First-principles data

Compound & Symmetry & Case & Functional & Remark & Electron band mass [m₀] \\
\hline
Sr2AlNbO6 & P4/mmm & on the lattice of Sr2ScNbO6 & DFT (PBE) & doubtful & 0.41 \\